Computed values

- intermetallic Ti3MoRu3Co (No. 99), +1% biaxial strain in the (100) plane: PBEsol net magnetic moment 0.2 μB per atom
- CrCsS7Sb2 (No. 5), spins up-up-down: PBEsol net magnetic moment 0.1 μB per atom